Within AM05, a neutral H interstitial in TaNb3PN3 (No. 6) (32-atom cell) (remark: doubtful: the average over energy may be far from the value at the Fermi level itself, and can even change the other way) is found to have a DOS near EF (about ±0.4 eV) of 0.145 states/eV per atom.
The (110) face of WGeSi (No. 107) (9.2 Å film) was studied in DFT (PBE), where its WF equals 4.20 eV.
Within r2SCAN meta-GGA, the (11-20) face of α-MoB2 (No. 191) (10.6 Å film) is found to have a γ_surf of 2.23 J/m^2.
Within DFT (PBEsol), the (010) face of tantalum tungsten silicide TaWSi4 (No. 65) (4.0 Å film) is found to have a ⟨dNN⟩ of 2.500 Å, a film thickness measured between the outermost atomic centers of 2.454 Å and a minimum interatomic distance of 2.454 Å.
Within rev-vdW-DF2, a two-dimensional crystal of rhombohedral CrBr3 (1 layer) is found to have a ⟨dNN⟩ of 2.502 Å, a thickness d from the bottommost to the topmost atom of 2.871 Å and a unit-cell parameter a of 6.325 Å.
Within HSE06@PBE, rutile HfO2 (P42/mnm) is found to have a computed band gap Eg of 5.81 eV. In the lab, HfO2 (monoclinic, P21/c) shows a band gap of 6.0 eV (approximate).
Ga2AlAs2Sb (No. 119) was studied in DFT (PBEsol) (remark: doubtful: it includes the strain energy of another functional's geometry), where its formation enthalpy equals -0.25 eV per atom.
Within MACE-MPA-0 (machine-learned potential), Co4AlSiO8 (No. 216) is found to have a modulus of rigidity (Hill average) of 54.25 GPa, an aggregate Young's modulus Y (VRH) of 147.3 GPa, an ω_max(Γ) of the simulation cell of 752.8 1/cm, an enthalpy of mixing ΔH_mix from the Fd-3m end members Co2AlO4 and Co2SiO4 of 11.60 meV per atom, a Poisson's ratio (Voigt–Reuss–Hill average) of 0.358 and a longitudinal wave velocity of the polycrystalline aggregate of 7.045 km/s.
Within r2SCAN meta-GGA, the (110) face of Nb5CN4 (No. 87) (4.9 Å film) is found to have a WF of 3.36 eV.
Neutral N on the Br site in HfNBr (No. 59) (24-atom cell, from the pure elements) was studied in PBE+D3(BJ), where its ΔEf equals 5.42 eV.
Within r2SCAN meta-GGA, the (11-20) surface of GaAlNAs (P3m1) (10.6 Å film) is found to have an ionization potential (IP) of 4.65 eV.
The (110) face of Fe-Ni compound Fe2Ni (No. 67) (4.6 Å film) was studied in DFT (PBEsol), where its ⟨dNN⟩ equals 2.357 Å and its minimum interatomic distance equals 2.345 Å.
Within SevenNet-l3i5 (machine-learned potential), F on the C site in Zr3CN (No. 161) (1 in 6) is found to have an energy of substitution of -1.94 eV.
Ni on the Co site in Fe-Co compound Fe3Co (No. 166) (12.5% Ni) was studied in DFT (PBEsol), where its DOS near EF (about ±0.4 eV) equals 0.855 states/eV per atom, its spin polarization P close to the Fermi level equals -12.32 %, its M_tot per cell equals 71.04 μB and its maximum atom-resolved spin moment equals 2.416 μB.
Within r2SCAN meta-GGA, the (110) face of Ru-Pt-Co-Al compound Ru2PtCoAl2 (No. 99) (8.2 Å film) (remark: doubtful) is found to have a WF of 4.83 eV.
Within MACE-MPA-0+D3(BJ) (machine-learned potential), Sn4S7O (No. 1) is found to have a polycrystalline transverse sound velocity of 1.964 km/s and a Debye temperature from elastic constants of 241.1 K.